DFT results

Compound	Space group	Case	Theory	Result
K₂LiFeH₆	P4/mmm	-	PET-OMat-S (machine-learned potential)	C44 29.70 GPa; Poisson's ratio (Voigt–Reuss–Hill average) 0.138; polycrystalline longitudinal elastic wave velocity v_l 5.690 km s⁻¹; polycrystalline shear wave velocity 3.688 km s⁻¹; θ_D from the mean sound velocity 527.2 K
SnSb	Fm3̄m	on the lattice of SnAs	PBE	C44 10.61 GPa
SnGeSi₄	P3m1	-	GFN1-xTB (tight binding)	C44 27.50 GPa; Poisson's ratio (Voigt–Reuss–Hill average) 0.309; hardness (Vickers, empirical estimate) 4.780 GPa; polycrystalline longitudinal elastic wave velocity v_l 5.699 km s⁻¹; polycrystalline shear wave velocity 2.998 km s⁻¹; θ_D from the mean sound velocity 346.7 K
ordered Sn₀.₃₇₅Si₀.₆₂₅	P4̄3m	-	PBEsol	C44 51.87 GPa; Poisson's ratio (Voigt–Reuss–Hill average) 0.246; hardness (Vickers, empirical estimate) 6.315 GPa; polycrystalline longitudinal elastic wave velocity v_l 5.486 km s⁻¹; polycrystalline shear wave velocity 3.185 km s⁻¹; θ_D from the mean sound velocity 359.9 K
PbAu₂Se₄	I4₁/a	-	MACE-MPA-0 (machine-learned potential)	C44 9.91 GPa; Poisson's ratio (Voigt–Reuss–Hill average) 0.399; polycrystalline longitudinal elastic wave velocity v_l 2.450 km s⁻¹; polycrystalline shear wave velocity 1.003 km s⁻¹; θ_D from the mean sound velocity 113.2 K
CdHg₂Te₃	P3m1	-	MACE-MPA-0 (machine-learned potential)	C44 11.42 GPa; Poisson's ratio (Voigt–Reuss–Hill average) 0.332; polycrystalline longitudinal elastic wave velocity v_l 2.833 km s⁻¹; polycrystalline shear wave velocity 1.419 km s⁻¹; θ_D from the mean sound velocity 142.3 K
LiRuZn₂	Fm3̄m	-	PBEsol	C44 83.24 GPa; Poisson's ratio (Voigt–Reuss–Hill average) 0.345
ordered Cd₀.₅Hg₀.₅I₂	P4̄m2	-	PET-MAD-S 1.6+D3(BJ) (machine-learned potential)	C44 7.00 GPa; Poisson's ratio (Voigt–Reuss–Hill average) 0.322